- As2 Cu1 Ga3 Te2 [P-4m2]: strained cells' levels (r2SCAN, without spin-orbit coupling) holes' deformation potential 2.4 eV
- Hf2 N2 S1 [Immm]: derived from AMSET without the carriers' screening of phonons (r2SCAN's bands fitted to HSE06's, with spin-orbit coupling), and from the phonons' Boltzmann equation (r2SCAN+rVV10) peak figure of merit with holes at 600 K for the lattice scaled from 300 K 0.0474